Computed values

Compound & Symmetry & System & Functional & Calculated band gap [eV] \\
\hline
SnHg₂TeSSe & P2₁ & 2 GPa & DFT-HSE06 & 0.00 \\
intermetallic SrZn₂Ag₃ & P6/mmm & - & SCAN & 0.00 \\